Task: estimate the HSE06 ΔSCF on r²SCAN geometries result for a Zn atom (neighbours O at 1.97, 2.01, 2.06 and 2.08 Å; nearest metal Ga at 2.84 Å; 2.54 Å from the defect) at an O vacancy (charge +2; the missing O was bonded to 2 In and 2 Zn; nearest metals In at 2.4 Å, Zn at 2.4 Å, In at 2.4 Å, Zn at 2.5 Å and Zn at 3.2 Å) in amorphous InGaZnO4 generated with a cooling rate of 270 K/ps (remark: not checked against measurements; a learned potential made the glass; without the cell's charged background, about 0.2 eV higher per unit of positive charge).
Answer: Zn 2p chemical shift in binding energy, referenced to the average of all Zn sites in the defect-free film 0.83 eV